Computed values

Crystal	Symmetry	Method	Result
Ba₂RhPdIn₆	Immm, no. 71	r²SCAN	electric field gradient Vzz at Ba 4.92 ×10²¹ V/m²; asymmetry parameter η of the Ba EFG tensor 0.20; size of the Ba NMR quadrupolar coupling CQ 28.1 MHz; highest nuclear quadrupole resonance frequency of barium 14.1 MHz; electric field gradient Vzz at Rh -0.92 ×10²¹ V/m²; asymmetry parameter η of the Rh EFG tensor 0.86
Y₂Pt₉Al₁₆	Immm, no. 71	r²SCAN	mean atomic volume 16.6 Å³ per atom
Pd₉PtBi₂	P4/mmm, no. 123	r²SCAN	density of states at the Fermi level 0.63 per eV per atom
SiBiP	Pc, no. 7	r²SCAN+rVV10	mean atomic volume 24.8 Å³ per atom